DFT results

| Crystal | Symmetry | System | measured | Functional | Remark | Result |
|---|---|---|---|---|---|---|
| ordered MgS0.25Se0.75 | Pm-3m, No. 221 | -0.5% uniaxial strain along [001] | - | DFT-PBEsol | - | total (electronic + ionic) dielectric constant 19 |
| Co2PdNi3As3 | Amm2, No. 38 | - | - | DFT-r2SCAN | - | Pd–neighbour distance averaged over the 11 closest atoms 2.664 angstrom |
| Sr4SbPBr2 | I-4m2, No. 119 | at 2 GPa | - | optB88-vdW | - | cell volume per atom 32 Å3/atom |
| RbGaAsH | P3m1, No. 156 | - | - | DFT-PBEsol | doubtful | total (electronic + ionic) dielectric constant 12 |
| Rh2Ni2Mg3In | Fmmm, No. 69 | +3% biaxial strain in the (100) plane | - | DFT (LDA) | - | cell volume per atom 14 Å3/atom |
| MgPb3SeSTe2 | Pm | - | - | mBJ | - | theoretical electronic band gap 1.5 eV |
| Ti2MoS5Se | Cm | - | - | DFT-r2SCAN | - | electronic density of states near the Fermi level (within about 0.2 eV) 0.433 states/eV per atom |
| FeS | P63/mmc, No. 194 | - | - | PBEsol+DMFT | - | largest paramagnetic-state d-shell local moment at long times 0.694 μ_B; largest instantaneous d-shell moment m_inst 1.826 μ_B; quasiparticle mass renormalisation 1.830 |
| WO3 | Pm-3m, No. 221 | +2.25% shear strain between [001] and [110] | unstrained WO3 (P21/c): smallest direct gap 3.5 eV (direct optical gap, photoelectrochemical) | HISS+SOC | - | theoretical lowest direct bandgap 3.204 eV; strain energy 1.762 meV atom⁻¹; shearing stress 1.885 GPa |
| RbTlHfF6 | P312, No. 149 | - | - | PET-MAD-S 1.6 (machine-learned potential) | - | Hill shear modulus 7.11 GPa; VRH-averaged elastic modulus E 18.97 GPa; second-order elastic constant C11 45.41 GPa; second-order elastic constant C12 32.46 GPa; second-order elastic constant C13 11.91 GPa; second-order elastic constant C33 14.11 GPa |
| Sc3AlB8 | P6/mmm, No. 191 | - | - | SCAN | - | electronic density of states near the Fermi level (within about 0.4 eV) 0.221 states/eV per atom |
| MgSeO4 | I-4, No. 82 | - | MgSeO4 (phase not stated): formation enthalpy -968.51 kJ/mol (298 K) | DFT-HSE06 | - | formation energy from the elements -1.4 eV/atom |
| MgGePAs | I212121, No. 24 | on the lattice of MgSnPAs | - | HSEsol | - | theoretical lowest direct bandgap 1.240 eV |
| HgZn7S6Te2 | P3m1, No. 156 | - | - | DFT-PBEsol | - | second-order elastic constant C44 22.77 GPa; VRH Poisson's ratio 0.320; speed of sound (longitudinal, polycrystalline) 4.394 km s⁻¹; speed of sound (shear waves, polycrystal) 2.259 km s⁻¹; Debye temperature from elastic wave velocities 268.8 K |
| B3N2P | Imm2, No. 44 | +2.4% biaxial strain in the (100) plane | - | evGW0@r²SCAN | - | theoretical electronic band gap 1.6 eV |
| Au3NbSe2STe | Cm, No. 8 | - | - | MS1 | - | cell volume per atom 27 Å3/atom |
| HIrS2 | P3m1, No. 156 | - | - | DFT-HSE06 | - | cell volume per atom 16 Å3/atom |
| BaCa2P2 | P-3m1, No. 164 | - | - | PET-OMAD-S (machine-learned potential) | - | Hill shear modulus 22.81 GPa; VRH-averaged elastic modulus E 57.49 GPa; second-order elastic constant C11 70.22 GPa; second-order elastic constant C12 30.25 GPa; second-order elastic constant C13 26.81 GPa; second-order elastic constant C33 54.54 GPa |
| RuPt | P4/mmm, No. 123 | +1.8% shear strain between [100] and [001] | - | optB88-vdW | - | lowest ω_opt(Γ) (< 0 if imaginary) 146.8 cm⁻¹ |
| Al5BN6 | P31m, No. 157 | +2% uniaxial strain along [0001] | - | DD-RSH-CAM | - | theoretical electronic band gap 6.7 eV |
| Nb3Ge5As | C2, No. 5 | - | - | PET-OMat-S (machine-learned potential) | - | formation energy from the elements -0.3 eV/atom |
| YHf2N3 | P-3m1 | - | - | SevenNet-0 (machine-learned potential) | - | second-order elastic constant C44 111.5 GPa; VRH Poisson's ratio 0.300; speed of sound (longitudinal, polycrystalline) 5.631 km s⁻¹; speed of sound (shear waves, polycrystal) 3.008 km s⁻¹; Debye temperature from elastic wave velocities 430.6 K |
| SiO2 | C2 | +1.5% uniaxial strain along [100], other dimensions held | unstrained SiO2 (phase not stated): band gap 9.0 eV (300 K) | DFT (LDA) | - | theoretical electronic band gap 5.6 eV |
| Mg2Ru2O8ClF | Cm, No. 8 | - | - | DFT-HSE06 | doubtful: it relaxed to a cell whose proportions differ from the given one's by over 8% | magnetization M 0.1 μ_B/atom |